Compound	Space group	Case	Method	Remark	Result	measured
NaZnAs	P4/nmm	+1.5% biaxial strain in the (001) plane	DFT-PBE	-	strain energy per atom 2.431 meV per atom; direction-averaged in-plane stress σip (positive for tension) 1.259 GPa	-
ScGe2SbTe5	P3m1	-1% biaxial strain in the (0001) plane	rev-vdW-DF2	-	cell volume per atom 28.8 Å³ per atom	-
Mg3As2	Pn-3m	-	DFT-PBEsol	-	calculated direct band gap 0.720 eV	Mg3As2 (cubic, Ia-3): band gap = 2.6 eV
orthorhombic AlB3N3P	Pmm2	-	DFT (LDA)	doubtful: it includes the strain energy of another functional's geometry	formation enthalpy -0.72 eV per atom	-
orthorhombic N2NbTa	Imm2	biaxially strained by +2.4% in the (001) plane	r2SCAN+rVV10	-	calculated E_gap 0.00 eV	-
SrC2N2S2	C2/c	-2% biaxial strain in the (001) plane	HSE06@PBE	-	calculated E_gap 4.99 eV	-
rhombohedral AlCr2GaO6	R3	-	PW91	not the ground state; doubtful: it includes the strain energy of another functional's geometry	formation enthalpy -2.27 eV per atom	-
monoclinic AgCu2Ge	Pm	-	DFT-r2SCAN	-	a-axis length 4.683 angstrom; lattice parameter b 4.234 angstrom; c lattice constant 5.748 angstrom; theoretical density 8.967 g/cm3; average nearest-neighbor distance 2.562 angstrom; β (conventional cell) 91.69 deg	-
tetragonal MnSn2Sr	I4/mmm	-	DFT-PBE	not the ground state	magnetic moment per atom 0.83 μ_B/atom	-
orthorhombic Br3Ge2I3Rb2	Pmmm	pressure: 1.5 GPa	DFT-PBE	-	cell volume per atom 36.2 Å³ per atom	-
Cu2PF	R-3m	at 6 GPa	DFT-PBEsol	-	density of states within about 0.2 eV of the Fermi energy 0.294 states/eV per atom; Fermi-surface average of vF 6.454 10⁵ m/s	-
trigonal PtReS6Sn	P3m1	-	r2SCAN+rVV10	-	density of states within about 0.2 eV of the Fermi energy 0.247 states/eV per atom; spin polarisation in the vicinity of the Fermi level -4.12 %; maximum site-projected spin moment 2.147 μ_B	-
monoclinic Ge2IrPd	P21	-	DFT-PBE	-	density of states within about 0.2 eV of the Fermi energy 0.535 states/eV per atom	-
trigonal Au2La2MgSn	P3m1	in the Y2Au2MgSn lattice	DFT-r2SCAN	-	density of states within about 0.2 eV of the Fermi energy 0.942 states/eV per atom	-
monoclinic O4SiSn	P21	applied [100]–[010] shear of +3.6%	MACE-MPA-0 (machine-learned potential)	-	strain energy per atom 1.322 meV per atom; shear stress component 0.746 GPa	-
trigonal C2K2Pt	P-3m1	-	DFT-PBEsol	-	calculated direct band gap 0.897 eV	-
trigonal AlNP2Sb2	P3m1	-	DFT-PBEsol	without LO-TO splitting	highest Γ-point phonon frequency 486 cm^-1	-
CdHgZn2S4	Cm	at 3 GPa	Stillinger-Weber (force field)	-	cell volume per atom 21.5 Å³ per atom	-
orthorhombic F9LuSc2	Cmmm	-	PET-MAD-S 1.6 (machine-learned potential)	-	lowest Γ-point phonon frequency excluding acoustic modes (imaginary reported as negative) 13.37 cm^-1	-
Ti3CoSi4	Pm	-	PET-OMat-S (machine-learned potential)	-	lowest Γ-point phonon frequency excluding acoustic modes (imaginary reported as negative) 117.1 cm^-1	-
4H-GeC	P63mc	started as P63mc (form 1)	SevenNet-0 (machine-learned potential)	-	formation enthalpy 0.41 eV per atom	-
rhombohedral Bi2O6RuSc	R3	-	DFT-PBEsol	-	magnetic moment per atom 0.10 μ_B/atom	-
orthorhombic AlB3N4	Pmm2	pressure: 4 GPa	GLLB-SC	-	calculated direct band gap 4.868 eV	-
hexagonal AsCo3Mn3PSb	P-6	pressure: 5 GPa	DFT-PBE	-	a-axis length 6.107 angstrom; c lattice constant 3.563 angstrom; theoretical density 8.214 g/cm3; average nearest-neighbor distance 2.321 angstrom; shortest Mn nearest-neighbour distance 2.430 angstrom; longest Mn bond length in the first coordination shell 3.058 angstrom	-